Computed values

[DFT (r2SCAN)] amorphous InGaZnO4 of low density (4.75 g/cm³), Zn atom (bonded to 4 O; 3.86 Å from the defect) at interstitial H (charge -1; as a hydroxyl; nearest metals Zn at 2.5 Å, In at 2.9 Å, Ga at 3.3 Å, Ga at 3.4 Å and Zn at 3.6 Å) (remark: not checked against measurements; a learned potential made the glass; it may ionize in a larger cell; metals trap two of the electrons, and in HSE06 such forms are almost never as stable as charge +1; without the cell's charged background, about 0.2 eV higher per unit of positive charge; with the core hole its sign may differ): initial-state Zn 1s binding-energy shift (relative to its element's mean in the defect-free film) = -0.13 eV, initial-state Zn 1s binding-energy shift (relative to the same atom without the defect) = 0.04 eV
[scalar-relativistic CCSD(T)] an isolated pair of neutral Cl and Se atoms, lowest electronic state found, head-on collision, by centre-of-mass energy (remark: not checked against measurements): distance of closest approach (at 1000 eV) = 0.522 Å
[r²SCAN+rVV10] TiN (100), bare, reaction Ru(PhEt)(Et-chd) → Ru(PhEt)* + Et-chd* (Ru(PhEt)(Et-chd) = (1-ethyl-1,4-cyclohexadiene)(ethylbenzene)ruthenium) at a full inhibitor layer of bis(dimethylamino)dimethylsilane (bound by SiMe2(NMe2)2 → SiC4H12N* + C2H6N*; 1.1 per nm²), 1.78 nm² cell (remark: not checked against measurements; a spectator ligand has slipped on or left its metal; a structure isn't fully relaxed; from a constrained structure, not a true saddle): transition-state energy (relative to the separated reactants) = 1.90 eV, shift of the transition-state energy by the inhibitor (inhibited less uninhibited surface, each at its best site) = 1.80 eV
[ωB97M-V//ωB97X-D3(BJ)] gas-phase dissociation Mo(NtBu)F → Mo(NtBu) + F (remark: not checked against measurements; a ground state's spin is unsure): bond dissociation energy at 0 K = 6.19 eV
[r²SCAN+rVV10] polar orthorhombic HfO2 (space group Pca2_1) with 12.5% of the cations replaced by In and 12.5% by Nb, stress-free, one quasi-random Hf24In4Nb4O64 cell, single domain, axis 1 the long one and 3 along the polarization as counted from fluorite (remark: not checked against measurements): elastic constant C44 = 91 GPa, elastic constant C55 = 87 GPa, elastic constant C66 = 128 GPa
[ωB97M-V//ωB97X-D3(BJ)] gas-phase dissociative ionization e⁻ + Hnacnac → CH3NC(CH3)CHCCH3 + NHMe⁺ (rearranged) + 2 e⁻, parent molecule: N,N'-dimethyl-2,4-pentanediimine (enamine): thermochemical threshold energy at 0 K = 10.38 eV
[hybrid DFT (HSE06)] zinc-blende Si0.5Ge0.5 in No. 216, P on the Ge site paired with P on the Si site, an ordered alloy, in its lowest form at each charge (remark: not checked against measurements): change in formation energy at a hydrostatic volume change of -1.5% (charge +1, Fermi level at the valence band top) = -28 meV, change in formation energy at a hydrostatic volume change of +1.5% (charge +1, Fermi level at the valence band top) = 25 meV, change in formation energy at -2% biaxial strain in the (001) plane in the most favourable orientation (charge +1, Fermi level at the valence band top) = 26 meV, change in formation energy at +2% biaxial strain in the (001) plane in the most favourable orientation (charge +1, Fermi level at the valence band top) = 195 meV, change in formation energy at -1% strain under uniaxial stress along [110] in the most favourable orientation (charge +1, Fermi level at the valence band top) = 22 meV, change in formation energy at +1% strain under uniaxial stress along [110] in the most favourable orientation (charge +1, Fermi level at the valence band top) = 10 meV
[HSE06 on r²SCAN+rVV10 geometries] wurtzite AlN alloyed with Zn and Si at 12.5% and 12.5% of the cation sites, respectively, stress-free, one quasi-random Al36Zn6Si6N48 cell, uniform polarization reversal through the layered hexagonal structure (remark: not checked against measurements): switching barrier = 284.1 meV per formula unit
[DFT (r2SCAN)] interstitially incorporated Ti in amorphous Cu50Ta50, relaxed from the largest voids, mean over sites (remark: this method missed its lab check; a learned potential made the glass; some hops end in hardly any well; single hops understate the barrier to diffusion): barrier of the easiest single hop = 1.37 eV
[r²SCAN+rVV10] SiMe3(OEt) adsorbed on 4H-SiC(0001), with one OH on each top Si atom, coverage 1.02 per nm², intact (remark: not checked against measurements; an idealized termination): adsorption energy (negative if bound) = -0.59 eV
[DFT (r2SCAN)] S atom in an interstitial site of the asymmetric 70° (10 -6 -4 1)/(8 -6 -2 -9) GB in hcp Ru, site ranked 2 of 76 from the most stable by a learned potential, 0.99 solute atoms per nm² (remark: the solute changed the boundary's structure): shortest S-Ru distance = 2.20 Å, Bader charge of the S solute = -0.56 e, Voronoi volume of the S solute = 13.1 Å³
[RPBE ΔSCF on r²SCAN+rVV10 geometries] clean NiAl(110) slab, Cl atom (bonded to Al and 2 Ni of the surface) of reacted GeCl4 (split into Cl3Ge (on Al and Ni) and Cl (on Al and Ni)), coverage 1.08 per nm² (remark: not checked against measurements; other products may be lower): core-level Cl 2p3/2 binding-energy shift (relative to Cl bonded to Ge in gaseous GeCl4, after adding the adsorbate-free surface's work function) = -2.89 eV
[ωB97X-D3(BJ)] gas-phase ligand exchange Pt(CH3)2(cod) + AlCl3 → Pt(CH3)(cod)Cl + Al(CH3)Cl2, cod: 1,5-cyclooctadiene: reaction entropy at 298 K and 1 bar = 23.3 J/(mol K), zero-point contribution to the reaction enthalpy = -1.2 kJ/mol
[LC-ωPBE] unsaturated bond on a Si atom bonded to three other Si atoms, close to the interface of HfO2 on Si(001), 0.7 Å into the Si from interface 2, the lower (001) face of Si against HfO2, total charge 0, reaction: Si• + H2O → Si-OH + H (remark: one path at one site in one model; the molecule starts bonded to another atom; the released atom ends up bonded, not free; an end point may not be fully relaxed; not checked against measurements): energy of the initial state relative to the neutral dangling bond alone and H2O in the gas = -0.63 eV
[r²SCAN+rVV10] anatase TiO2 supercell of 16 formula units with 2 Sc and 1 W substituting for Ti, lowest arrangement found, stress-free, space group P-4m2, the ideal anatase cell's axes a ≤ b (remark: not checked against measurements; functionals give different space groups; includes local shifts around the defects): ionic polarization from formal charges = 0.0 μC/cm²
[DFT (LDA)] wurtzite AlN with Mg on 33.3% of the cation sites and V on 16.7% of the cation sites, stress-free, one quasi-random Al24Mg16V8N48 cell (remark: the gap is narrow, which makes responses unsure): static permittivity perpendicular to c (at fixed strain) = 11.68, static permittivity along c (at fixed strain) = 15.64
[hybrid DFT (HSE06)] polar orthorhombic (Pca21) ZrO2 with Sc on 12.5% of the cation sites and compensating vacancies on 3.12% of the O sites, stress-free, one quasi-random Zr28Sc4O62 cell, single domain, axis 1 the long one and 3 along the polarization as counted from fluorite (remark: not checked against measurements; the polar phase is strongly distorted; functionals disagree widely): piezoelectric constant d33 = 0.4 pm/V, piezoelectric constant d33,f of a clamped film (along c) = -0.61 pm/V
[transition-state theory on ωB97M-V//r²SCAN+rVV10] OH-terminated amorphous Al2O3 (7.2 OH nm⁻²), reaction [C5HF6O2]* + MoO2Cl2 → Cl* + [C5HF6O2]MoO2Cl at a full inhibitor layer of hexafluoroacetylacetone (enol) (bound by Hhfac + OH* → C5HO2F6* + H2O; 2.7 per nm²), less one molecule per cell,, 1.11 nm² cell, gas at 10 Pa (remark: not checked against measurements; from a constrained structure, not a true saddle; one patch of a glass that a learned potential made; the constraint may raise the top; the products lie above the transition state; the slab has a lower form; with estimated vibrations): log10 of the net rate per site in s⁻¹, ignoring competing reactions (250 °C) = -6.9, log10 of the net rate per site in s⁻¹, ignoring competing reactions (400 °C) = -5.9, log10 of the net rate per site in s⁻¹, ignoring competing reactions (550 °C) = -5.3
[ωB97X-D3(BJ)] gaseous WO2(OH), name: hydroxodioxotungsten: shortest W-O distance (center to ligand) = 1.704 Å, longest W-O distance (center to ligand) = 1.884 Å, smallest O-W-O angle = 112 degrees, largest O-W-O angle = 121 degrees
[CCSD(T)//ωB97X-D3(BJ)] gaseous HMe-amd, name: N,N'-dimethylacetamidine: vertical ionization energy = 8.36 eV, adiabatic ionization energy = 7.96 eV
[hybrid DFT (HSE06)] N_O defect in a-In-Ga-Zn-O with a cation ratio of In:Ga:Zn = 3:2:1, at an O site originally bonded to Ga at 1.85 Å, Ga at 1.88 Å, In at 2.20 Å (remark: a learned potential made the glass; not checked against measurements, and a related check on crystals missed; a single hole may be bound too weakly; one site in one model): transition level below conduction band (+1/0) = 0.82 eV, transition level below conduction band (0/-1) = 0.39 eV, transition level above valence band (+1/0) = 1.59 eV, transition level above valence band (0/-1) = 2.02 eV
[scalar-relativistic CCSD(T)] isolated neutral Ti–Ge diatomic system, lowest electronic state found, classical scattering by the repulsive part of the potential, by centre-of-mass energy (remark: not checked against measurements; less sure, as one determinant describes the pair poorly): momentum-transfer cross section (at 100 eV) = 3.73 Å², momentum-transfer cross section (at 300 eV) = 2.23 Å², momentum-transfer cross section (at 1000 eV) = 1.12 Å², momentum-transfer cross section (at 3000 eV) = 0.566 Å²
[hybrid DFT (HSE06)] a-SiO2 on a-InGaZnO4 (model 2), In atom (bonded to 5 O at 2.09 to 2.29 Å; 3.7 Å from the defect's centre; 0.4 Å into the amorphous InGaZnO4 from the interface) at an O vacancy with added H (charge +1; 2.8 Å into the amorphous SiO2 from the interface) in a stack (remark: one small model of the interface; atoms move off their sites): intrinsic-atomic-orbital (IAO) charge of In (ground state) = 1.28 e
[RPBE//r²SCAN+rVV10] hydroxylated α-cristobalite SiO2(101) with 4.9 single silanols per nm², reaction O-Sn(NMe2)3* + NH3 → O-Sn(NH2)(NMe2)2* + HNMe2 (co-reactant's ligand exchange; following O-H* + Sn(NMe2)4 → O-Sn(NMe2)3* + HNMe2; the grafted Sn is bonded to one O of the surface), 1.63 nm² cell (remark: not checked against measurements): adsorption energy before reaction (negative if bound) = -0.35 eV, reaction energy (from the separated reactants to the separated products) = -0.29 eV, reaction energy (from the separated reactants to the separated products, at the best site found) = -0.33 eV, reaction energy (from the separated reactants to the adsorbed products, before desorption) = -0.04 eV, desorption energy of the gaseous product = -0.25 eV